Calculated properties

At the AM05 level, rhombohedral InAsF6 [R-3] shows a hole effective mass mh* harmonically averaged over directions of 3.280 m0.